{"formula": "InMo7", "sg": "#229", "xc": "PBE", "Γ-point frequency of the computational cell's topmost phonon branch [cm-1]": 282.1, "ΔH_mix from the Im-3m end members Mo and In [meV/atom]": 237.9}